Calculated properties

α-BiB3O6, (100) biaxial strain, ε∥ = +2.25%, ε⊥ = 0
functional: mBJ
calculated minimum vertical band gap: 5.431 eV

molybdenum selenide MoSe2, 2D form, +1% uniaxial strain along the shortest lattice vector
functional: DFT-PBE
ionisation energy: 5.3 eV

α-WSi2
functional: AM05
mean density of states in a window of roughly ±0.2 eV centred on EF: 0.084 states/eV per atom

Ge1 O3 Sn1 (space group Cm, monoclinic)
functional: MACE-MPA-0 (machine-learned potential)
formation energy: -1.5 eV atom⁻¹

TiW (space group Pm-3m), +1% biaxial strain in the (001) plane
functional: PET-OMAD-S (machine-learned potential)
remark: without LO-TO splitting
top zone-centre optical mode: 263 cm-1

Mg2 S3 Se1 Zn2 (space group Amm2, orthorhombic), biaxially strained by -1% in the (100) plane
functional: optB88-vdW
V/N: 23 Å^3/atom

PtCoOSe (space group R3m), +1.6% biaxial strain in the (0001) plane, other dimensions held
functional: PET-OMat-S (machine-learned potential)
strain energy per atom: 4.464 meV/atom
direction-averaged in-plane stress σip (positive for tension): 2.795 GPa

lanthanum yttrium oxide LaYO3 (space group P3m1, trigonal), (10-10) biaxial strain, ε∥ = +4.5%, ε⊥ = 0
functional: HSE06@PBE
calculated E_gap: 5.7 eV